Computed values

We ran PBEsol on the (100) facet of SrMgPt$_{2}$Zn in I-4m2 (t$_{film}$ = 4.2 Å) and found that its electron work function is 3.34 eV. We ran PBEsol on the (110) facet of TiPdSi in Pnma (t$_{film}$ = 8.0 Å) and found that its electron work function is 4.11 eV. When the (001) facet of Sr$_{3}$Ca$_{4}$ in I4/mmm (t$_{film}$ = 15.1 Å) is calculated with r²SCAN, the electron work function is 2.55 eV. We ran LDA on the (010) facet of Ru$_{4}$Ni in Immm (t$_{film}$ = 7.4 Å) and found that its electron work function is 4.97 eV.